At the ωB97M-V//PBE0-D3(BJ) level, gaseous NiCl2(CO) (remark: a ground state's spin is unsure) shows a spin multiplicity 2S+1 of the electronic ground state of 3. At the ωB97M-V//ωB97X-D3(BJ) level, gaseous CuH2⁺ (rearranged, cation of: copper dihydride) shows a lowest-energy spin multiplicity of 1. According to ωB97M-V//ωB97X-D3(BJ), gaseous Co(NH2)2 (name: diamidocobalt) has a lowest-energy spin multiplicity of 4. According to ωB97M-V//ωB97X-D3(BJ), gaseous Hf(NMe2)2(OMe)⁺ (cation of: bis(dimethylamido)(methoxo)hafnium) has a lowest-energy spin multiplicity of 1. At the ωB97M-V//PBE0-D3(BJ) level, gaseous OsO3 shows a spin multiplicity 2S+1 of the electronic ground state of 1. At the ωB97M-V//ωB97X-D3(BJ) level, gaseous MoCl2(OH)⁺ (cation of: dichloro(hydroxo)molybdenum) shows a lowest-energy spin multiplicity of 3. According to ωB97M-V//PBE0-D3(BJ), gaseous Ge(OMe)2 has a spin multiplicity 2S+1 of the electronic ground state of 1. According to ωB97M-V//ωB97X-D3(BJ), gaseous ZrCpMe2⁺ (cation of: (cyclopentadienyl)dimethylzirconium) has a lowest-energy spin multiplicity of 1. At the ωB97M-V//ωB97X-D3(BJ) level, gaseous WH2 (name: tungsten dihydride) shows a lowest-energy spin multiplicity of 5. At the ωB97M-V//ωB97X-D3(BJ) level, gaseous PbCl⁻ (anion of: lead monochloride) shows a lowest-energy spin multiplicity of 3. At the ωB97M-V//PBE0-D3(BJ) level, gaseous W(NMe2)5 shows a spin multiplicity 2S+1 of the electronic ground state of 2. According to ωB97M-V//ωB97X-D3(BJ), gaseous MoF3Cl⁻ (anion of: chlorotrifluoromolybdenum) has a lowest-energy spin multiplicity of 4. According to ωB97M-V//ωB97X-D3(BJ), gaseous MoO(OH) (name: hydroxooxomolybdenum) has a lowest-energy spin multiplicity of 4. According to ωB97M-V//ωB97X-D3(BJ), gaseous Co(HCOO)(CO)2 has a 2S+1 (ground state) of 3. According to ωB97M-V//ωB97X-D3(BJ), gaseous TiCl2Br⁺ (cation of: bromodichlorotitanium) has a lowest-energy spin multiplicity of 1. At the ωB97M-V//ωB97X-D3(BJ) level, gaseous Sc(OH) (name: hydroxoscandium) (remark: spin-contaminated) shows a lowest-energy spin multiplicity of 1.